Computed values

Q: What does RPBE give for Mg at the (10-13)[1-210] symmetric tilt grain boundary in hcp Ru (1.5 solute atoms per nm²) (remark: the same calculation in r2SCAN missed its lab check)?
A: The solute segregation energy from its most stable site in bulk Ru to the most favourable segregation site (negative for exothermic segregation) is -0.64 eV.